Calculated properties

According to DFT-PBEsol, Co4Pt2Al3Ga3 [Pmmm] (1 + 1 superlattice) has a bulk modulus of 200 GPa.
According to PET-MAD-S 1.6 (machine-learned potential), intermetallic Nb2V2Pt [#10] (superlattice with a 1 + 1 repeat) has a bulk modulus of 168 GPa.
According to EAM (force field), Zr8FeNiCo2 [P4212] (2 + 2 superlattice) (remark: doubtful: it relaxed to a cell whose proportions differ from the given one's by over 8%) has a bulk modulus of 128 GPa.
According to PET-OMat-S (machine-learned potential), intermetallic MgRuZn [#38] has a bulk modulus of 126 GPa.
At the DFT-PBEsol level, LaBrClI [#6] (superlattice with a 1 + 1 repeat) shows a bulk modulus of 30 GPa.
At the Stillinger-Weber (force field) level, Cd2Zn2S2SeTe [#5] (superlattice with a 1 + 1 repeat) shows a bulk modulus of 66 GPa.
At the DFT (r2SCAN) level, the indium gallium arsenide InGaAs2 [#156] (superlattice with a 3 + 3 repeat) shows a bulk modulus of 63 GPa.
At the MACE-MPA-0 (machine-learned potential) level, Sr2CaIn2Sb4 [C2/m] shows a bulk modulus of 26 GPa.